{"compound": "PtRh₂Mn₃", "space_group": "P3̄m1, #164", "method": "DFT-PBEsol", "electronic density of states near the Fermi level (within about 0.4 eV) [states/eV per atom]": 0.637, "near-E_F spin polarization [%]": 53.27, "G_Hill [GPa]": 89.27, "E_Hill [GPa]": 233.2, "c11 [GPa]": 332.9, "c12 [GPa]": 143.1}
{"compound": "Ga₃In₂Sb₅", "space_group": "F222, #22", "method": "DFT (r2SCAN)", "a-axis length [Å]": 3.158, "cell parameter along the b axis [Å]": 7.944, "c-axis length [Å]": 40.05}
{"compound": "PtS₂ (platinum(IV) sulfide)", "space_group": "Fd3̄m, #227", "system": "(001) slab, thickness t = 10.0 Å", "method": "DFT (r2SCAN)", "computed minimum direct band gap [eV]": 0.538}
{"compound": "CdUO₄", "space_group": "Cmmm, #65", "system": "(010) slab, thickness t = 3.5 Å", "method": "hybrid DFT (HSE06)", "computed minimum direct band gap [eV]": 3.810}
{"compound": "Pt2Cu3", "space_group": "C2/m", "system": "Zn substituting for Pt, 1 in 12", "method": "DFT (r2SCAN)", "electronic density of states near the Fermi level (within about 0.4 eV) [states/eV per atom]": 0.490}
{"compound": "NbPt4Pd2", "space_group": "C2/m", "system": "(100) surface, 8.7 Å film", "method": "optPBE-vdW", "electronic density of states near the Fermi level (within about 0.2 eV) [states/eV per atom]": 0.870}
{"compound": "MgPtIn", "system": "(100) film, about 14 Å thick, with Sn for the outermost In", "method": "DFT-PBEsol", "mean nearest-neighbour (NN) spacing [Å]": 2.734, "thickness d from the bottommost to the topmost atom [Å]": 12.47, "nearest-neighbor distance between a substituted site and the rest of the film [Å]": 2.738}
{"compound": "Al₅Ti₄", "space_group": "I4/mmm, #139", "system": "neutral antisite titanium on the aluminum sublattice (Ti_Al) (next to 8 Al and 4 Ti), supercell size: 27 atoms, chemical potential limit: Al-rich", "method": "PET-OMAD-S (machine-learned potential)", "formation enthalpy [eV]": 1.78}
{"compound": "SnZnCa₂", "space_group": "P4/mmm, #123", "system": "neutral tin vacancy (V_Sn), 32 atoms per supercell", "method": "DFT (r2SCAN)", "mean outward NN displacement Δr around the defect [Å]": -0.031, "largest atomic shift in the host crystal [Å]": 0.099}
{"compound": "ZrSe₂Cl₂", "system": "freestanding sheet", "method": "DFT (r2SCAN)", "ionisation energy [eV]": 6.17}
{"compound": "PdRh₄", "system": "thin (001)-oriented layer, parent-cubic {110} orientation, thickness of about 14 Å, with replacement of the outermost rhodium by cobalt", "method": "hybrid DFT (HSE06)", "computed band gap [eV]": 0.00}
{"compound": "Mo₄S₅Se₂Te", "space_group": "Pm, #6", "system": "freestanding sheet, 2 monolayers", "method": "DFT (LDA)", "conduction-band effective mass [m0]": 0.81}
{"compound": "Ti₂ZrBa₃O₉", "space_group": "Amm2, #38", "system": "neutral oxygen vacancy (V_O) (next to 2 Ti), 30-site supercell, all Δμ = 0 relative to the elemental phases", "method": "r2SCAN+rVV10", "formation enthalpy [eV]": 6.40}
{"compound": "VKSe₂", "space_group": "P6₃/mmc, #194", "system": "(112̄0) slab, thickness t = 3.5 Å", "method": "HSE12", "maximum atom-resolved spin moment [Bohr magnetons]": 2.021}
{"compound": "ZnAgPd₃", "space_group": "C2/m, #12", "system": "neutral carbon in an interstitial position (Cᵢ), 30 atoms per supercell", "method": "DFT (r2SCAN)", "electronic density of states near the Fermi level (within about 0.4 eV) [states/eV per atom]": 0.356}
{"compound": "W₃V", "space_group": "Fm3̄m, #225", "system": "(110) slab, thickness t = 6.6 Å", "method": "WC", "WF [eV]": 4.89}
{"compound": "MnAs₂F₁₂", "system": "neutral fluorine vacancy (V_F) (site 2 of 6) in a sheet, 45 atoms per supercell", "method": "hybrid DFT (HSE06)", "computed widest band gap in the vicinity of the Fermi level [eV]": 2.577, "computed energy gap between occupied and unoccupied states [eV]": 0.680, "net spin magnetisation per cell [Bohr magnetons]": 14, "maximum atom-resolved spin moment [Bohr magnetons]": 4.389}
{"compound": "GeTe (germanium monotelluride)", "space_group": "P3m1, #156", "system": "freestanding sheet, 2 monolayers", "method": "HSE03+SOC", "computed band gap [eV]": 1.02, "measured": "bulk GeTe (R3m): optical gap = 0.8 eV (crystalline, approximate absorption edge, probably Burstein-shifted above the true gap)"}
{"compound": "SnAg₇Au₃", "space_group": "P3m1, #156", "system": "neutral native tin interstitial (Snᵢ), 33 atoms per supercell", "method": "hybrid DFT (HSE06)", "electronic density of states near the Fermi level (within about 0.4 eV) [states/eV per atom]": 0.248}
{"compound": "Ta3NbC", "space_group": "C2/m", "method": "PET-OMat-S (machine-learned potential)", "E_form [eV atom⁻¹]": -0.30}
{"compound": "AlCu₃Ag₃", "space_group": "R3m, #160", "system": "palladium atom occupying a silver lattice site (Pd_Ag) (site 3 of 3), 1 in every 12 substituted", "method": "DFT-PBEsol", "energy of substitution [eV]": -0.45}
{"compound": "In₃CuAu₂Y₂Ca", "space_group": "Cm, #8", "system": "palladium atom occupying a gold lattice site (Pd_Au), 1 in every 6 substituted", "method": "SOGGA11", "remark": "doubtful: it includes the strain energy of another functional's geometry", "energy of substitution [eV]": 0.03}
{"compound": "Ga₂InScN₄", "space_group": "C2/m, #12", "system": "(010) slab, thickness t = 6.3 Å", "method": "HSE03", "computed band gap [eV]": 0.94}
{"compound": "CuPt₂", "space_group": "P6₃/mmc, #194", "system": "(0001) slab, thickness t = 6.6 Å", "method": "DFT (r2SCAN)", "mean nearest-neighbour (NN) spacing [Å]": 2.629, "height difference between the highest and lowest nuclei in the film [Å]": 4.219, "shortest nearest-neighbor distance [Å]": 2.629}
{"compound": "AlGaZn₂La", "space_group": "Imm2, #44", "system": "(100) slab, thickness t = 10.5 Å", "method": "r2SCAN+SOC", "electronic density of states near the Fermi level (within about 0.2 eV) [states/eV per atom]": 0.520}
{"compound": "SnHgAg₂Se₄", "space_group": "Pmn2₁, #31", "system": "indium atom occupying a silver lattice site (In_Ag), 1 in every 8 substituted", "method": "r2SCAN+D3(BJ)", "remark": "doubtful", "energy of substitution [eV]": -0.08}
{"compound": "WUC₂", "space_group": "Pnma, #62", "system": "rhenium atom occupying a tungsten lattice site (Re_W), 25% Re doping", "method": "optB88-vdW", "electronic density of states near the Fermi level (within about 0.4 eV) [states/eV per atom]": 1.089}
{"compound": "HfSc₄Mg₃", "space_group": "P4/mmm, #123", "system": "(110) slab, thickness t = 6.8 Å", "method": "r2SCAN+SOC", "remark": "doubtful: it includes the strain energy of another functional's geometry", "surface formation energy [J m-2]": 1.23}
{"compound": "Al₂LaSrO₆", "space_group": "P4/mmm, #123", "method": "DFT-PBEsol", "electronic density of states near the Fermi level (within about 0.4 eV) [states/eV per atom]": 0.587}
{"compound": "Zn₈S₅Te₃", "space_group": "Cm, #8", "system": "neutral sulfur vacancy (V_S) (site 4 of 5), 32-site supercell, all Δμ = 0 relative to the elemental phases", "method": "r2SCAN+D4+SOC", "remark": "doubtful: it includes the strain energy of another functional's geometry", "formation enthalpy [eV]": 4.05}
{"compound": "HgZn5S3Te3", "space_group": "P3m1", "system": "Al substituting for Zn (site 1 of 5), 1 in 15", "method": "DFT (LDA)", "remark": "doubtful", "net spin magnetisation per cell [Bohr magnetons]": 0.092, "maximum atom-resolved spin moment [Bohr magnetons]": 0.009}
{"compound": "In2Ga4As3Sb3", "space_group": "P31m", "system": "Pb substituting for In, 1 in 6", "method": "hybrid DFT (HSE06)", "computed energy gap between occupied and unoccupied states [eV]": 0.000}